Calculated properties

With PBEsol, we obtain for Be5Sc (P6/mmm) an elastic constant C33 of 276.1 GPa, an elastic constant C44 of 134.9 GPa, a Poisson's ratio (Hill average) of 0.139, a longitudinal speed of sound in a polycrystal of 10.19 km/s, a transverse speed of sound in a polycrystal of 6.597 km/s and an elastic Debye temperature of 992.0 K.

Calculations on BeLi2Cl4 (I-42m) with HSEsol yield an elastic constant C33 of 27.84 GPa, an elastic constant C44 of 11.66 GPa, a Poisson's ratio (Hill average) of 0.321, a longitudinal speed of sound in a polycrystal of 3.938 km/s, a transverse speed of sound in a polycrystal of 2.021 km/s and an elastic Debye temperature of 243.1 K.

Calculations on tetragonal ordered Sn0.25Ge0.5Si0.25S2 (P-4) with r2SCAN yield an elastic constant C33 of 44.49 GPa, an elastic constant C44 of 25.72 GPa, a Poisson's ratio (Hill average) of 0.228, a longitudinal speed of sound in a polycrystal of 3.760 km/s, a transverse speed of sound in a polycrystal of 2.232 km/s and an elastic Debye temperature of 252.1 K.

With N12, we obtain for tetragonal intermetallic Mg4RhAg (P4/mmm) an elastic constant C33 of 73.63 GPa, an elastic constant C44 of 63.20 GPa, a Poisson's ratio (Hill average) of 0.272, a longitudinal speed of sound in a polycrystal of 4.900 km/s, a transverse speed of sound in a polycrystal of 2.741 km/s and an elastic Debye temperature of 348.6 K.

With rVV10, we obtain for trigonal HfTa2S4Se2 (P-3m1) an elastic constant C33 of 49.58 GPa, an elastic constant C44 of 12.80 GPa and a Poisson's ratio (Hill average) of 0.242.

Calculations on tetragonal intermetallic Mg3Y2Lu (P4/mmm) with r2SCAN yield an elastic constant C33 of 60.95 GPa, an elastic constant C44 of 48.22 GPa and a Poisson's ratio (Hill average) of 0.247.

Calculations on hexagonal intermetallic NiIr5 (P-6m2) with PBEsol yield an elastic constant C33 of 602.6 GPa, an elastic constant C44 of 97.37 GPa, a Drude plasma energy (mean over directions) of 6.841 eV, a Drude plasma energy (in the basal plane) of 7.283 eV, a Drude plasma energy (along c) of 5.856 eV and a resistivity times mean free path, ρλ (mean over directions) of 5.655 10⁻¹⁶ Ω m².

Calculations on tetragonal Ba2HfS2Se2 (I4/mmm) with PBEsol yield an elastic constant C33 of 106.5 GPa, an elastic constant C44 of 19.29 GPa, a Poisson's ratio (Hill average) of 0.281, a longitudinal speed of sound in a polycrystal of 4.165 km/s, a transverse speed of sound in a polycrystal of 2.300 km/s and an elastic Debye temperature of 251.9 K.

With PBEsol, we obtain for tetragonal intermetallic Mn3Pb (P4mm) an elastic constant C33 of 144.9 GPa, an elastic constant C44 of 76.49 GPa, a highest zone-centre vibration of the computed cell of 250.0 cm⁻¹, a largest spin moment on one atom of 2.970 μB, a Poisson's ratio (Hill average) of 0.273 and a longitudinal speed of sound in a polycrystal of 4.175 km/s.

Calculations on Sc2HfIr2 (P-3m1) with PBEsol yield an elastic constant C33 of 185.0 GPa, an elastic constant C44 of 69.35 GPa, a Drude plasma energy (mean over directions) of 4.419 eV, a Drude plasma energy (in the basal plane) of 4.265 eV, a Drude plasma energy (along c) of 4.712 eV and a resistivity times mean free path, ρλ (mean over directions) of 13.59 10⁻¹⁶ Ω m².

Calculations on trigonal Na2Mg2Si2O7 (P-31m) with PBEsol yield an elastic constant C33 of 288.0 GPa, an elastic constant C44 of 42.95 GPa, a Poisson's ratio (Hill average) of 0.265, a longitudinal speed of sound in a polycrystal of 8.097 km/s, a transverse speed of sound in a polycrystal of 4.579 km/s and an elastic Debye temperature of 687.0 K.

With PBEsol, we obtain for rhombohedral V2NbMoC3 (vanadium niobium molybdenum carbide) (R3m) an elastic constant C33 of 496.1 GPa, an elastic constant C44 of 84.65 GPa, a Poisson's ratio (Hill average) of 0.305, a longitudinal speed of sound in a polycrystal of 7.792 km/s, a transverse speed of sound in a polycrystal of 4.131 km/s and an elastic Debye temperature of 625.5 K.